compound & case & theory & remark & result \\
\hline
gaseous TaCl & name: tantalum monochloride & B2GP-PLYP-D3(BJ)//ωB97X-D3(BJ) & not checked against measurements; a ground state's spin is unsure; spin-contaminated & EA_vert 1.02 eV; adiabatic electron affinity 1.16 eV \\
gaseous Ru(CO)3(NCMe) & name: (acetonitrile)tricarbonylruthenium & B2GP-PLYP-D3(BJ)//ωB97X-D3(BJ) & not checked against measurements; an electronic state is unsure & EA_vert 0.31 eV \\
gaseous Mo(CO)(NH3) & name: ammine(carbonyl)molybdenum & ωB97M-V//ωB97X-D3(BJ) & not checked against measurements; spin-contaminated & EA_vert 0.52 eV; adiabatic electron affinity 0.56 eV; vertical detachment energy (VDE) of the anion 0.56 eV \\
gaseous ZnBrI & name: bromoiodozinc & B2GP-PLYP-D3(BJ)//ωB97X-D3(BJ) & not checked against measurements; probably a little low, as the bonds to iodine come out too short & EA_vert 0.38 eV; vertical detachment energy (VDE) of the anion 2.29 eV \\